Simulation summary

Crystal & Space group & Theory & Result \\
\hline
AlHfSi & Cmcm & r2SCAN & Hf-site V$_{zz}$ 9.30 ×10²¹ V/m²; EFG asymmetry parameter η at the Hf site 0.32; Hf quadrupolar coupling magnitude 758 MHz; highest NQR transition frequency for Hf 161 MHz; Al-site V$_{zz}$ -1.31 ×10²¹ V/m²; EFG asymmetry parameter η at the Al site 0.30 \\
V$_3$Ga$_2$O$_8$ & C2/c & r2SCAN+U & hole effective mass m$_h$* at 36° from [001] 2.4 m0; hole effective mass m$_h$* at 36° from the (100) normal 3.9 m0; hole effective mass along the b axis 6.5 m0 \\
Cu$_2$Ca$_3$Si$_4$ & C2/m & r2SCAN & average interband ε₂ between 800 and 2500 nm 15 \\
TiFr$_4$Se$_4$ & I$\bar{4}$2m & r2SCAN+rVV10 & ΔE$_f$ -1.42 eV per atom \\
rocksalt NiO & - & r2SCAN+U & per-atom electron population of the occupied Ni(3d) states 8.2; DOS-weighted average of E − E$_{VBM}$ over occupied Ni 3d states -2.61 eV; per-atom electron population of the occupied O(2p) states 5.2; DOS-weighted average of E − E$_{VBM}$ over occupied O 2p states -3.19 eV \\
ordered Sr$_{0.5}$Ca$_{0.5}$Sn$_2$ & F$\bar{4}$3m & r2SCAN & L* 87; a* value 3; CIELAB b* 15; CIELAB chroma C* 15 \\
Nb$_7$S$_8$ & P3m1 & r2SCAN & Fermi-level density of states 0.56 per eV per atom \\
WSc$_3$C$_3$ & Cmcm & r2SCAN & ħω_p 2.63 eV; Fermi velocity v$_F$ (rms) 2.63 ×10⁵ m/s; ρλ 21.4 ×10⁻¹⁶ Ω m²; ω$_p$,min 1.73 eV; max. plasma freq. 3.81 eV; resistivity scaling figure of merit ρλ for the best axis 11.5 ×10⁻¹⁶ Ω m² \\